the gas-phase dissociation MoO2MeCl⁺ (rearranged) → Mo(O)MeCl + O⁺ was studied in ωB97M-V//ωB97X-D3(BJ) (remark: not checked against measurements), where its dissociation energy D_0 equals 10.66 eV.
the product complex of the gas-phase protolysis Cu(Me-amd) + CH3OH → Cu(CH3O) + HMe-amd (singlet; HMe-amd: N,N'-dimethylacetamidine, Me-amd: N,N'-dimethylacetamidinate) was studied in ωB97X-D3(BJ), where its H-N bond distance (bond that forms during the reaction) equals 1.00 Å and its H-N MBO (bond formed on reaction) equals 0.98.
One Xe atom in low-density SiO2 glass (diffusion bottleneck of a single cell, in an Si10O10 ring, centered 2.04 Å from the closest atom of the guest-free glass, closest contact d(Xe–O) = 2.93 Å) was studied in PBE0-D3(BJ) on r2SCAN+rVV10 geometries (remark: not checked against measurements; the glass is a bond-switching model), where its E_TS − E_gas for permeation (TS: highest point of the easiest path through the glass, gas: free-gas reference state) equals 1.56 eV and its activation energy for diffusion, from the most stable site to the top of the easiest path through the glass equals 1.93 eV.
Within r²SCAN, Al on the W site at the coincidence interface between tetragonal WSi2(110) and Ti-terminated TiN(111) (on the most open W position, 1 solute per 0.71 nm², 4:9 surface-cell ratio, 0.2° in-plane rotation, TiN under 1.2% and 0.4% strain) (remark: not checked against measurements; an idealized interface, with no sites tried inside the TiN) is found to have a ΔE_seg from a substitutional site in bulk WSi2 (negative = attractive) of -2.48 eV.
Within HSE06 on r2SCAN geometries, a Ga atom (neighbours O at 1.85, 1.87 and 1.89 Å; nearest metal Ga at 2.86 Å; 1.81 Å from the defect) with the most spin in its sphere at an O vacancy holding one H (charge 0; as H on metal; the missing O was bonded to 3 Ga; nearest metals Ga at 1.7 Å, Ga at 1.8 Å, Ga at 2.1 Å, Ga at 3.4 Å and Ga at 3.4 Å) in a-Ga2O3 (remark: not checked against measurements; a learned potential made the glass; this method's Ga and In couplings were 30 to 70% too small in two measured radicals; the isotropic part lacks core polarization; this form is never the stable one in HSE06) is found to have an A_iso(⁶⁹Ga) of 2502 MHz, a smallest-magnitude principal value of the ⁶⁹Ga hyperfine tensor of 2427 MHz, a ⁶⁹Ga hyperfine principal value (intermediate in magnitude) of 2430 MHz and a ⁶⁹Ga hyperfine tensor eigenvalue of greatest magnitude of 2649 MHz.
Within detailed balance with unit sticking on r2SCAN+rVV10//rev-vdW-DF2, SiH2Cl2 on Si-terminated NbSi2(10-12) (remark: the same calculation in rev-vdW-DF2 missed its lab check on binding energies; some starts fell apart, so it may be short-lived) is found to have a log10(k_des/s⁻¹) at 200 °C of 7.1, a log10(k_des/s⁻¹) at 300 °C of 8.8 and a log10(k_des/s⁻¹) at 400 °C of 9.9.
the exit-channel complex of the gas-phase Al(CH3)2Cl + SiH4 → Al(SiH3)(CH3)2 + HCl silylation (singlet spin state) was studied in ωB97X-D3(BJ), where its molar entropy at 298 K and 1 bar referenced to the isolated reactants equals -110.3 J/(mol K) and its overall charge on the first reactant's atoms by Hirshfeld (stockholder) partitioning equals 0.03 e.
Within r²SCAN, a single N2 molecule in an interstitial position in amorphous 1:2 In-Zn oxide (next to a cavity, relaxed structure at charge 0: N2 molecule bound to Zn through one N at 2.29 Å, other N not metal-bound, E_F at CBM, vs. N2(g)) (remark: a learned potential made the glass; not checked against measurements; without dispersion; one site in one model) is found to have a formation energy in charge state 0 of 2.23 eV.
electron-impact dissociative attachment of AlFCl2 gas forming AlFCl and Cl⁻ was studied in ωB97M-V//ωB97X-D3(BJ) (remark: not checked against measurements), where its reaction threshold energy from thermochemistry at 0 K equals 1.44 eV.
An In atom (bonded to 5 O at 2.07 to 2.17 Å) in amorphous oxide with a metal composition of In:Ga:Zn = 5:1:3 (defect-free quenched configuration #1) was studied in HSE06 on r2SCAN geometries (remark: such values missed their lab check, which had only other elements; a learned potential made the glass), where its ¹¹⁵In C_Q equals 229 MHz.
Within r2SCAN+rVV10, the reaction 1/2 F2(g) → F(surface) on initially bare InP(110), after adsorbing 10.9 F per nm² (1.47 nm² cell) (remark: this method missed its lab check on metals; a rebuilt layer, which a real surface needn't reach) is found to have a mean energy change of the reaction on going from zero to this coverage of -3.55 eV and a coverage-averaged reaction energy, 8.2 nm⁻² → this coverage of -3.66 eV.
the reaction Ru(C6H6)(chd)* → Ru(cyclo[CH2CHCHCHCHCH])(C6H6)* + H* on Ru(0001) precovered with 5.0 O per nm² (1.59 nm² cell, chd: 1,3-cyclohexadiene) was studied in optB88-vdW//rev-vdW-DF2 (remark: the same calculation in rev-vdW-DF2 missed its lab check on clean surfaces' barriers), where its reaction barrier measured from the adsorbed reactant equals 1.31 eV and its change in transition-state energy from the clean surface, with both energies relative to the gas equals 0.23 eV.
Within r²SCAN, interstitial vanadium diffusion in diamond cubic Si (path: the lowest for long-range travel, charge +2) (remark: this method missed its lab check) is found to have a ΔV_m (> 0 if the migration barrier rises under compression) of 8.0 Å^3, a dE_m/dε for in-plane biaxial strain, (001) plane (ε > 0 in tension, min. over orientations) of -67 meV/%, a maximum ∂E_m/∂ε_biax over orientations, (001) plane, tensile strain positive of -51 meV/%, a minimum strain derivative of the migration barrier over orientations, uniaxial stress along [110] (tensile strain positive) of -45 meV/% and a maximum strain derivative of the migration barrier over orientations, uniaxial stress along [110] (tensile strain positive) of -3 meV/%.
BaTiO3 perovskite (2 Nb_Ti + 1 Ba vacancy per 8 f.u.) (lowest-energy config. found, stress = 0, SG Cm) was studied in r2SCAN+rVV10 (remark: not checked against measurements), where its VBM O fraction equals 0.99, its normalized projection of the CBM onto Ti atoms equals 0.58, its normalized projection of the CBM onto Nb atoms equals 0.35 and its normalized projection of the CBM onto O atoms equals 0.06.
gaseous GeF4(OH2) (name: aquatetrafluorogermanium) was studied in PBE0-D3(BJ)//ωB97X-D3(BJ) (remark: not checked against measurements; DFT may falsely share the charge between the ion's pieces), where its adiabatic ionization potential (cation consists of loosely bound fragments) equals 11.74 eV.
Within scalar-relativistic r2SCAN, an isolated pair of neutral Se and Hf atoms (lowest electronic state found) is found to have an energy of the next electron configuration found above the lowest at 0.8 Å separation of 0.98 eV, an energy of the next electron configuration found above the lowest at 0.9 Å separation of 0.19 eV, an energy of the next electron configuration found above the lowest at 1 Å separation of 0.61 eV, an energy of the next electron configuration found above the lowest at 1.1 Å separation of 0.32 eV, an energy of the next electron configuration found above the lowest at 1.2 Å separation of 0.41 eV and an energy of the next electron configuration found above the lowest at 1.3 Å separation of 0.28 eV.